First-principles data

One triplet O2 molecule in amorphous HfAl2O5 (at one cell's lowest site, centred 2.19 Å from the nearest atom of the undisturbed glass, closest contact O to O 2.51 Å, at rest) was studied in r2SCAN+rVV10 (remark: a learned potential made the glass; the search can miss sites where the gas takes an electron or reacts), where its guest harm. vib. freq. (highest, glass fixed) equals 1590 cm-1, its harmonic vibrational frequency of the guest's 2nd highest mode with the glass atoms frozen equals 260 cm-1, its 3rd largest harmonic wavenumber of the guest species with the host immobilized equals 230 cm-1, its guest harm. vib. freq. (4th highest, glass fixed) equals 190 cm-1, its guest harm. vib. freq. (5th highest, glass fixed) equals 180 cm-1 and its guest harm. vib. freq. (6th highest, glass fixed) equals 90 cm-1. One H2O molecule in a-Hf2Si2O5N2 (energetically preferred site in one glass model, centered 2.17 Å from the nearest atom of the unperturbed network, closest approach H–O at 1.76 Å, guest at rest) was studied in r2SCAN+rVV10 (remark: a learned potential made the glass; for the intact gas, which may also react with the glass), where its guest harm. vib. freq. (7th highest, glass fixed) equals 370 cm-1, its guest harm. vib. freq. (8th highest, glass fixed) equals 320 cm-1 and its guest harm. vib. freq. (9th highest, glass fixed) equals 240 cm-1. One H2 molecule in a-LaAlO3 (at one cell's bottleneck, in a ring of 2 Al, 2 La and 4 O atoms, centred 1.79 Å from the nearest atom of the undisturbed glass, closest contact H to O 1.81 Å, at the transition state) was studied in r2SCAN+rVV10 (remark: a learned potential made the glass; for the intact gas, which may also react with the glass), where its guest harm. vib. freq. (highest, glass fixed) equals 4200 cm-1, its harmonic vibrational frequency of the guest's 2nd highest mode with the glass atoms frozen equals 930 cm-1, its 3rd largest harmonic wavenumber of the guest species with the host immobilized equals 820 cm-1, its guest harm. vib. freq. (4th highest, glass fixed) equals 760 cm-1 and its guest harm. vib. freq. (5th highest, glass fixed) equals 530 cm-1. One H2O molecule in a-GeS2 (energetically preferred site in one glass model, centered 2.41 Å from the nearest atom of the unperturbed network, closest approach H–S at 2.14 Å, guest at rest) was studied in r2SCAN+rVV10 (remark: a learned potential made the glass; bonds of the glass change), where its guest harm. vib. freq. (7th highest, glass fixed) equals 300 cm-1, its guest harm. vib. freq. (8th highest, glass fixed) equals 250 cm-1 and its guest harm. vib. freq. (9th highest, glass fixed) equals 200 cm-1. One H2O molecule in a-Na2Si2O5 (energetically preferred site in one glass model, centered 2.34 Å from the nearest atom of the unperturbed network, closest approach H–O at 1.58 Å, guest at rest) was studied in r2SCAN+rVV10 (remark: a learned potential made the glass; for the intact gas, which may also react with the glass), where its guest harm. vib. freq. (7th highest, glass fixed) equals 310 cm-1, its guest harm. vib. freq. (8th highest, glass fixed) equals 250 cm-1 and its guest harm. vib. freq. (9th highest, glass fixed) equals 160 cm-1. Within r2SCAN+rVV10, one triplet O2 molecule in a-HfO2 (guest stationary in the most stable position of one cell, its centre 1.98 Å from the nearest atom of the empty glass, nearest guest–host pair O–O at 2.16 Å) (remark: a learned potential made the glass; the search can miss sites where the gas takes an electron or reacts; the gas is partly an ion, which semilocal DFT favours; some of the gas's spin passes to the glass) is found to have a guest harm. vib. freq. (highest, glass fixed) of 1310 cm-1, a harmonic vibrational frequency of the guest's 2nd highest mode with the glass atoms frozen of 450 cm-1, a 3rd largest harmonic wavenumber of the guest species with the host immobilized of 330 cm-1, a guest harm. vib. freq. (4th highest, glass fixed) of 270 cm-1, a guest harm. vib. freq. (5th highest, glass fixed) of 240 cm-1 and a guest harm. vib. freq. (6th highest, glass fixed) of 210 cm-1. One CH4 molecule in a-GeSe2 (energetically preferred site in one glass model, centered 3.43 Å from the nearest atom of the unperturbed network, closest approach H–Se at 2.87 Å, guest at rest) was studied in r2SCAN+rVV10 (remark: a learned potential made the glass), where its guest harm. vib. freq. (7th highest, glass fixed) equals 1310 cm-1, its guest harm. vib. freq. (8th highest, glass fixed) equals 1300 cm-1, its guest harm. vib. freq. (9th highest, glass fixed) equals 1300 cm-1, its guest harm. vib. freq. (10th highest, glass fixed) equals 220 cm-1, its guest harm. vib. freq. (11th highest, glass fixed) equals 210 cm-1 and its guest harm. vib. freq. (12th highest, glass fixed) equals 180 cm-1. Within r2SCAN+rVV10, one CO2 molecule in a-TiSi2O6 (at one cell's bottleneck, in a ring of 1 Ti, 7 Si and 8 O atoms, centred 1.98 Å from the nearest atom of the undisturbed glass, closest contact C to O 2.42 Å, at the transition state) (remark: a learned potential made the glass; for the intact gas, which may also react with the glass) is found to have a guest harm. vib. freq. (highest, glass fixed) of 2400 cm-1, a harmonic vibrational frequency of the guest's 2nd highest mode with the glass atoms frozen of 1340 cm-1, a 3rd largest harmonic wavenumber of the guest species with the host immobilized of 630 cm-1, a guest harm. vib. freq. (4th highest, glass fixed) of 580 cm-1, a guest harm. vib. freq. (5th highest, glass fixed) of 270 cm-1 and a guest harm. vib. freq. (6th highest, glass fixed) of 250 cm-1. One N2 molecule in amorphous SiOₓ with x = 1.5 (modelled as Si44O66) (at one cell's lowest site, centred 3.02 Å from the nearest atom of the undisturbed glass, closest contact N to O 2.94 Å, at rest) was studied in r2SCAN+rVV10 (remark: the glass is a bond-switching model), where its guest harm. vib. freq. (highest, glass fixed) equals 2490 cm-1, its harmonic vibrational frequency of the guest's 2nd highest mode with the glass atoms frozen equals 140 cm-1, its 3rd largest harmonic wavenumber of the guest species with the host immobilized equals 120 cm-1, its guest harm. vib. freq. (4th highest, glass fixed) equals 110 cm-1, its guest harm. vib. freq. (5th highest, glass fixed) equals 100 cm-1 and its guest harm. vib. freq. (6th highest, glass fixed) equals 80 cm-1. One Ne atom in a-Sc2O3 (energetically preferred site in one glass model, centered 1.94 Å from the nearest atom of the unperturbed network, closest approach Ne–O at 2.42 Å, guest at rest) was studied in r2SCAN+rVV10 (remark: a learned potential made the glass; bonds of the glass change), where its guest harm. vib. freq. (highest, glass fixed) equals 300 cm-1, its harmonic vibrational frequency of the guest's 2nd highest mode with the glass atoms frozen equals 190 cm-1 and its 3rd largest harmonic wavenumber of the guest species with the host immobilized equals 120 cm-1. One H2O molecule in a-Y2Si2O7 (at the saddle point of the hop through one cell's limiting aperture, centered 1.05 Å from the closest atom of the undeformed glass, nearest contact H–O 1.55 Å) was studied in r2SCAN+rVV10 (remark: a learned potential made the glass; bonds of the glass change; for the intact gas, which may also react with the glass; what the saddle joins is unconfirmed; the barrier is only a lower bound for its path; a lower path may be missing), where its guest harm. vib. freq. (7th highest, glass fixed) equals 460 cm-1 and its guest harm. vib. freq. (8th highest, glass fixed) equals 370 cm-1. Within r2SCAN+rVV10, one H2O molecule in a-Nb2O5 (energetically preferred site in one glass model, centered 1.66 Å from the nearest atom of the unperturbed network, closest approach H–O at 1.54 Å, guest at rest) (remark: a learned potential made the glass; bonds of the glass change; for the intact gas, which may also react with the glass; counted from a lower form of the glass) is found to have a guest harm. vib. freq. (highest, glass fixed) of 3660 cm-1, a harmonic vibrational frequency of the guest's 2nd highest mode with the glass atoms frozen of 2720 cm-1, a 3rd largest harmonic wavenumber of the guest species with the host immobilized of 1570 cm-1, a guest harm. vib. freq. (4th highest, glass fixed) of 910 cm-1, a guest harm. vib. freq. (5th highest, glass fixed) of 800 cm-1 and a guest harm. vib. freq. (6th highest, glass fixed) of 520 cm-1. Within r2SCAN+rVV10, one H2 molecule in a-GeO2 (at one cell's bottleneck, in a ring of 9 Ge and 9 O atoms, centred 2.29 Å from the nearest atom of the undisturbed glass, closest contact H to O 2.42 Å, at the transition state) (remark: a learned potential made the glass; the top is approximate, as no saddle converged) is found to have a guest harm. vib. freq. (highest, glass fixed) of 4420 cm-1, a harmonic vibrational frequency of the guest's 2nd highest mode with the glass atoms frozen of 550 cm-1, a 3rd largest harmonic wavenumber of the guest species with the host immobilized of 430 cm-1 and a guest harm. vib. freq. (4th highest, glass fixed) of 300 cm-1.